PBEsol predicts that KNaPH (P3m1) has a computed widest gap near the Fermi level of 1.111 eV and a computed gap between filled and empty levels of 1.111 eV.
r2SCAN predicts that a neutral Sb-on-In antisite (site 7 of 8) in In4P2AsSb (Pm) (32-atom cell, from the pure elements) has a formation energy of 2.09 eV.
LDA gives O_{N} in ordered Hf2In0.5Ga0.5N (P-6m2) (on 1 of 8 sublattice sites) (remark: doubtful: it includes the strain energy of another functional's geometry) a substitution energy of -0.79 eV.
PBEsol gives BaAg2GaGe (P4/nmm) (remark: without LO-TO splitting) a highest zone-center phonon of 168 cm⁻¹.
r2SCAN predicts that Ni_{Si} in ε-iron monosilicide (on 1 of 16 sublattice sites) has a lattice constant a of 4.453 Å and a mean distance from the doped site to its 13 nearest neighbours of 2.545 Å.
r2SCAN+D3(BJ) predicts that Te substituting for Se (site 2 of 4) in In3Ga5Se4S4 (P3m1) (1 in 12) (remark: doubtful) has a lattice constant c of 32.55 Å.
AM05 predicts that Zr_{Nb} in Nb4O5 (P4_2/nmc) (on 1 of 16 sublattice sites) (remark: doubtful: it includes the strain energy of another functional's geometry) has a substitution energy of -1.05 eV.
PBEsol gives Ag_{Ti} in rocksalt titanium carbide (on 1 of 16 sublattice sites) a density of states within about 0.4 eV of the Fermi level of 0.208 states/eV per atom.
HISS gives a neutral Pb vacancy in a sheet of PbZnTe2 (36-atom cell) (remark: doubtful) an electron affinity of 5.54 eV.
BEEF-vdW gives CuInGa3(010) surface (P2_1/m) (film 7.8 angstroms in thickness) a work function of 4.39 eV.
HSE06 predicts that Co substituting for Ni in Ti2Ni2Al (P4/mbm) (1 in 12) has a density of states within about 0.4 eV of the Fermi level of 0.439 states/eV per atom.
r2SCAN+SOC predicts that Ga5AlN3As3(10-10) surface (P31m) (film 5.3 angstroms in thickness) has an electron affinity of 4.24 eV.
r2SCAN+rVV10 gives a two-dimensional (2D) nanosheet of SnInS2Br (P2_1/m) (2 ML) a mean distance to the nearest neighbour of 2.507 Å, a height between the outermost atoms of 12.83 Å and a mean spacing of the layers of 6.486 Å.
MACE-MPA-0 (machine-learned potential) predicts that Pb2SiO4 (Pnma) has a formation energy of -2.01 eV per atom. In experiments on Pb2SiO4 (phase not stated), the formation enthalpy is -1363.1 kJ/mol (298 K).
optPBE-vdW predicts that PtAg3 (Pm-3m) has a density of states within about 0.4 eV of the Fermi level of 0.333 states/eV per atom.
r2SCAN predicts that Zr_{Fe} in rhombohedral bismuth ferrite (on 1 of 8 sublattice sites) has a net spin moment of the cell of 4 μB and a largest spin moment on one atom of 3.885 μB.
MACE-MPA-0 (machine-learned potential) predicts that SrCa3Rh (P-1) has a shear modulus (Hill average) of 10.52 GPa, a Young's modulus (Hill average) of 27.25 GPa, a Poisson's ratio (Hill average) of 0.295, a longitudinal speed of sound in a polycrystal of 3.556 km/s, a transverse speed of sound in a polycrystal of 1.917 km/s and an elastic Debye temperature of 192.9 K.
HSE06 predicts that Hg_{Ga} in Ga4SnSb2Te (I-42m) (on 1 of 16 sublattice sites) has a computed widest gap near the Fermi level of 0.431 eV and a computed gap between filled and empty levels of 0.000 eV.
MACE-MPA-0 (machine-learned potential) predicts that NaRhS2 (P-3m1) has a bulk modulus of 46 GPa.
r2SCAN predicts that MnBi2FeO6 (R-3) has a lattice constant a of 5.647 Å, a lattice constant c of 12.97 Å, a density of 8.692 g/cm³, a mean distance to the nearest neighbour of 2.037 Å and a mean distance from Bi to its 6 nearest neighbours of 2.401 Å.
r2SCAN predicts that W_{Hf} in full-Heusler HfNi2Sn (Fm-3m) (on 1 of 8 sublattice sites) (remark: doubtful) has a substitution energy of 2.68 eV.
HISS predicts that ScCuOS(100) surface (P4/nmm) (film 7.2 angstroms in thickness) (remark: doubtful: the cells may differ in a second way, such as a distortion that only some of them made, so their differences needn't come from the stated change) has an electron affinity of 1.97 eV.
MACE-MPA-0 (machine-learned potential) gives ordered K0.5Na0.5RuO3 (C2/c) (remark: not the ground state; doubtful: it relaxed to a cell whose proportions differ from the given one's by over 8%) a lowest optical phonon at the zone centre (negative if imaginary) of 55.50 cm⁻¹.
HSEsol predicts that the (100) surface of CaPtAl (Pnma) (3.5 Å film) (remark: doubtful) has a density of states within about 0.2 eV of the Fermi level of 0.377 states/eV per atom.